Calculated properties

Within PBEsol on r²SCAN geometries, Mg interstitial in hydrogenated amorphous silicon carbonitride (a-SiCN:H, 21 at.% H) (charge +2, Fermi level at mid-gap, mean over cells' lowest sites) (remark: not checked against measurements; the glass is a bond-switching model; the guest binds to a flaw of the glass in some cells) is found to have a solution energy with respect to elemental bulk Mg of -0.24 eV and a solution energy relative to a free magnesium atom of -1.96 eV. Ti on the Mo site (Ti(Mo)) in trimolybdenum silicide (space group Pm-3n, #223) was studied in RPBE on r²SCAN geometries (remark: not checked against measurements), where its solution energy of Ti relative to bulk Ti and bulk Mo equals -0.81 eV. an extra Sb atom in amorphous La2O3 (charge +3, Fermi level at mid-gap, mean over cells' lowest sites) was studied in r²SCAN+rVV10 on r²SCAN geometries (remark: not checked against measurements; a learned potential made the glass; the glass settled further in some cells), where its solution energy with respect to elemental bulk Sb equals -0.86 eV and its solution energy relative to a free antimony atom equals -3.65 eV. Cd on Si's site in RuSi (space group Pm-3m) (rich limits set by the pure elements or spontaneous vacancies, ignoring other compounds) was studied in optB86b-vdW on r²SCAN geometries (remark: not checked against measurements; may not be converged with the cell's size), where its solution energy of Cd under Ru-rich conditions, relative to bulk Cd equals 1.37 eV and its solution energy of Cd under Si-rich conditions, relative to bulk Cd equals 1.97 eV. an excess Na atom in non-crystalline Ir45Ta55 (relaxed from the largest voids, mean over sites) was studied in RPBE on r²SCAN geometries (remark: not checked against measurements; a learned potential made the glass), where its solution energy with respect to elemental bulk Na equals 2.68 eV and its E_sol at the saddle point of the easiest hop, referenced to bulk Na equals 4.11 eV. interstitial Co in Si-rich a-SiN:H (13 at.% H) (charge +1, Fermi level at mid-gap, mean over cells' lowest sites) was studied in r²SCAN+rVV10 on r²SCAN geometries (remark: not checked against measurements; the glass is a bond-switching model; the glass settled further in some cells), where its solution energy with respect to elemental bulk Co equals 1.43 eV and its solution energy relative to a free cobalt atom equals -3.46 eV. Within optB86b-vdW on r²SCAN geometries, an interstitial Pt atom (Pt(i)) in niobium(IV) carbide (space group Fm-3m, #225) (remark: not checked against measurements; it pushes an atom of C off its site) is found to have a Pt defect formation energy (reference: elemental bulk Pt) of 7.23 eV. Ta on the Sc site (Ta(Sc)) in ScAl (space group Pm-3m, #221) was studied in optB86b-vdW on r²SCAN geometries (remark: not checked against measurements), where its solution energy of Ta relative to bulk Ta and bulk Sc equals 1.44 eV. Within r2SCAN meta-GGA, Cl bound to the Ti vacancy in Ti2CN (space group I41/amd, #141) (Cl next to 5 Ti and 4 C and 5 N, host C displaced off the lattice sites, including the vacancy's formation, Cl taken from Cl2 gas, removed Ti referred to the pure element) (remark: not checked against measurements) is found to have a solution energy E_sol excluding zero-point energy of 6.59 eV and a heat of solution with zero-point correction of 6.64 eV. Within RPBE on r²SCAN geometries, Be on the Pd site (Be(Pd)) in dipalladium silicide (space group P-62m, #189) (the lowest of the inequivalent sites, rich limits set by the pure elements or spontaneous vacancies, ignoring other compounds) (remark: not checked against measurements) is found to have a solution energy of Be under Pd-rich conditions, relative to bulk Be of 1.00 eV and a solution energy of Be under Si-rich conditions, relative to bulk Be of 0.01 eV. Na on Ti's site in TiC (space group Fm-3m) was studied in RPBE on r²SCAN geometries (remark: not checked against measurements), where its solution energy of Na relative to bulk Na and bulk Ti equals 7.62 eV. an excess La atom in non-crystalline Al3O3N (charge +1, Fermi level at mid-gap, mean over cells' lowest sites) was studied in HSE06 on r²SCAN geometries (remark: not checked against measurements; a learned potential made the glass), where its solution energy relative to a free lanthanum atom equals -4.72 eV. Fe on Ni's site in Ni3Si (space group Pm-3m) was studied in RPBE on r²SCAN geometries (remark: not checked against measurements), where its solution energy of Fe relative to bulk Fe and bulk Ni equals 0.52 eV. Within PBEsol on rescaled RPBE geometries, interstitial S in Co (space group P63/mmc) (ferromagnetic, most stable site, S next to 7 Co, S taken from H2S with release of H2) (remark: not checked against measurements) is found to have a solution energy E_sol excluding zero-point energy of 2.49 eV and a solution energy including RPBE zero-point energy of 2.43 eV. He trapped at a vacancy of Ni in Ni2Si (space group Pnma) (the lowest of the inequivalent Ni sites, He next to 5 Si and 8 Ni, including the vacancy's formation, He taken from He gas, removed Ni referred to the pure element) was studied in r2SCAN meta-GGA (remark: not checked against measurements), where its solution energy E_sol excluding zero-point energy equals 3.02 eV and its heat of solution with zero-point correction equals 3.13 eV. Within r2SCAN meta-GGA, K on the W site (K(W)) in ditungsten nitride (space group I41/amd, #141) (remark: not checked against measurements; the host's order may not be its lowest; the ideal crystal is unstable in this method) is found to have a solution energy of K relative to bulk K and bulk W of 3.02 eV.